r2SCAN+rVV10 run on La2SiTe (P63/mmc) finished: real relative permittivity (n² − k²) at 633 nm = 5.0, ε″(633 nm) = 7.6
r2SCAN run on Nb1 Zr5 (Cmmm) finished: real relative permittivity (n² − k²) at 633 nm = -3.8, ε″(633 nm) = 16
r2SCAN+rVV10 run on Ga2 Nb3 S6 (R32) finished: real relative permittivity (n² − k²) at 633 nm = 17, ε″(633 nm) = 5.2
r2SCAN run on B1 Sc3 Sn1 (Pm-3m) finished: real relative permittivity (n² − k²) at 633 nm = 7.8, ε″(633 nm) = 17
r2SCAN run on Ba1 Ni1 Sr3 (Pm-3m) finished: real relative permittivity (n² − k²) at 633 nm = -2.7, ε″(633 nm) = 9.1
r2SCAN run on YCu11Si (C2/m) finished: real relative permittivity (n² − k²) at 633 nm = -11, ε″(633 nm) = 13
r2SCAN+rVV10 run on Au3 Bi2 Sb1 (Cmcm) finished: real relative permittivity (n² − k²) at 633 nm = -9.6, ε″(633 nm) = 14
r2SCAN run on Au1 Bi1 Pd4 (C2/m) finished: real relative permittivity (n² − k²) at 633 nm = -7.3, ε″(633 nm) = 21